First-principles data

1. amorphous In-Ga-O with In:Ga = 2:1, O atom (bonded to 4 In at 2.06 to 2.43 Å), defect-free, melt-quenched sample 4: LAK on r2SCAN geometries (remark: such values missed their lab check; a learned potential made the glass) electric quadrupole coupling constant C_Q of the O-17 nucleus -4.04 MHz
2. amorphous In-Zn-O with In:Zn = 5:1, O atom (neighbours In at 2.12 Å (which has 5 O), In at 2.23 Å (6 O), In at 2.40 Å (6 O), In at 2.43 Å (6 O); 1.73 Å from the defect) at an O vacancy with one H 4.1 Å away (charge +1; as H on metal; the missing O was bonded to 4 In; the metals nearest to the vacant site are In at 2.2 Å, In at 2.3 Å, In at 2.5 Å, In at 2.7 Å and Zn at 2.9 Å): LAK on r2SCAN geometries (remark: such values missed their lab check; a learned potential made the glass; the sign means little, as η is near 1) electric quadrupole coupling constant C_Q of the O-17 nucleus 1.34 MHz, EFG asymmetry parameter η 0.63
3. amorphous In-Zn oxide (In:Zn = 1:3), O atom (bonded to 4 Zn; 3.05 Å from the defect) at an O vacancy (charge 0; the missing O was bonded to 1 In and 3 Zn; nearest metals Zn at 1.6 Å, Zn at 1.8 Å, Zn at 1.8 Å, In at 2.6 Å and Zn at 3.1 Å): r2SCAN (remark: such values missed their lab check; a learned potential made the glass) electric quadrupole coupling constant C_Q of the O-17 nucleus -2.26 MHz, EFG asymmetry parameter η 0.64
4. amorphous In-Zn-O with In:Zn = 2:1, O atom (bonded to 3 In; 2.79 Å from the defect) at an O vacancy holding one H (charge +1; as H on metal; the missing O was bonded to 3 In and 1 Zn; nearest metals In at 2.1 Å, Zn at 2.4 Å, In at 2.6 Å, In at 2.7 Å and In at 3.0 Å): HSE06 on r2SCAN geometries (remark: such values missed their lab check; a learned potential made the glass; includes a lasting rearrangement of the glass) electric quadrupole coupling constant C_Q of the O-17 nucleus 4.29 MHz